Simulation summary

Q: What does r2SCAN meta-GGA give for CrV₄ in No. 166?
A: The colour CIELAB (L*) is 79, the colour CIELAB (a*) is -1, the colour CIELAB (b*) is 0.00 and the colour CIELAB (C*) is 1.

Q: What does r2SCAN+U give for Rb4LiMn3F12 in Im-3m?
A: The energy of formation is -3.02 eV per atom.

Q: What does r2SCAN+rVV10 shifted to the HSE06 gap give for CsNaPaS₃ in No. 11?
A: The refractive index at 589 nm (at 29° from a) is 2.04, the refractive index at 589 nm (at 43° from c) is 2.24 and the refractive index at 589 nm (along b) is 2.35.

Task: estimate the HSE06 hybrid DFT result for GeHfO₅Sr in No. 15.
Answer: theoretical band gap 5.47 eV

Q: What does HSE06 hybrid DFT give for Ba₂IrO₆Ti in No. 225?
A: The theoretical gap of one spin is 2.97 eV.

Q: What does r2SCAN meta-GGA give for IrMg₅Y in No. 63?
A: The field gradient Vzz (Y) is 9.59 ×10²¹ V/m² and the field gradient's asymmetry (Y) is 0.68.

Task: estimate the HSE06 hybrid DFT result for CaCuTe₃V in No. 11.
Answer: theoretical least direct gap 0.53 eV

Task: estimate the r2SCAN meta-GGA result for Ga₂In₂Y₅ in No. 64.
Answer: electrons per atom (filled shells, Y 4d) 1.9, band centre from the Fermi level (filled shells, Y 4d) -1.65 eV, electrons per atom (filled shells, In 5s) 1.2, band centre from the Fermi level (filled shells, In 5s) -5.58 eV, electrons per atom (filled shells, In 5p) 2.4 and band centre from the Fermi level (filled shells, In 5p) -1.54 eV

Task: estimate the r2SCAN meta-GGA result for Pd₆SbSn in No. 123.
Answer: electrons per atom (filled shells, Pd 4d) 9.4, band centre from the Fermi level (filled shells, Pd 4d) -3.15 eV, electrons per atom (filled shells, Sn 5s) 1.4, band centre from the Fermi level (filled shells, Sn 5s) -8.04 eV, electrons per atom (filled shells, Sn 5p) 2.4 and band centre from the Fermi level (filled shells, Sn 5p) -4.62 eV

Task: estimate the r2SCAN meta-GGA result for ScZn17Al in R3m.
Answer: states at the Fermi level 0.22 per eV per atom

Q: What does r2SCAN+rVV10 give for RbCaInCl4 in I4mm?
A: The mean Bader basin volume (Rb) is 28.9 Å³, the mean Bader basin volume (Ca) is 12.4 Å³, the mean Bader basin volume (In) is 35.6 Å³ and the mean Bader basin volume (Cl) is 35.1 Å³.

Task: estimate the r2SCAN+rVV10 result for Ba₃Cu₄Sr in No. 156.
Answer: states at the Fermi level per eV per atom of its element (Ba 5d) 0.72, states at the Fermi level per eV per atom of its element (Sr 4d) 0.44 and states at the Fermi level per eV per atom of its element (Cu 3d) 0.047